First-principles data

Crystal & Space group & Case & Method & Remark & Result & lab value \\
\hline
ZrCuSn & P31m & Zr_Sn^{×} (6-fold site), supercell size: 27 atoms & HSE06 & - & density of states within about 0.4 eV of the Fermi level 0.430 states/eV per atom & - \\
MgZnO2 & Pmc21 & (010) surface, 11.2 Å film & PBEsol & - & computed band gap 1.71 eV & Mg0.5Zn0.5O (alloy): band gap = 4.5 eV (film, metastable solid solution) \\
B1 strontium monosulfide & - & V_Sr^{×}, supercell size: 32 atoms & PBEsol+D3 & doubtful: the moment doesn't fit the electron count, so bands are partly filled on this k-mesh & net spin moment of the cell 1.768 μB; largest spin moment on one atom 0.194 μB & - \\
HgSnSe & P3m1 & - & TASK & - & hole mass (harmonic mean over directions) 0.560 m_e & - \\
AgCu4Bi & F-43m & - & r2SCAN & - & lattice constant a 7.119 Å & - \\
cesium bisulfide & I4/m & (101)-oriented surface, film thickness 12.0 Å & HSE06 & - & surface energy 0.15 J/m2 & - \\
LiCu2AgCl4 & I-4 & - & r²SCAN0 & - & median energy of the optical transitions 11.39 eV & - \\
Ta2Sn4Pt2PSe15 & P3m1 & two widely spaced dopants & r²SCAN+rVV10 & - & lattice constant a 7.453 Å; lattice constant c 23.64 Å; shortest distance between the two P atoms 4.836 Å & - \\